Computed values

RPBE//rev-vdW-DF2 run on surface step CH₂C(C)CH* + O* → CH₂C(C)C* + OH* on the (101̄5) face of ruthenium (remark: not checked against measurements) finished: reaction energy for separately adsorbed reactants and products = 0.34 eV
r2SCAN+rVV10//rev-vdW-DF2 run on the reaction Mo(CH2CHCH2)(Cp)* → Mo(CH2CHCH2)* + (Cp)* on Mo(111) (remark: this method puts whole depositions too far uphill) finished: reaction energy for separately adsorbed reactants and products = -0.32 eV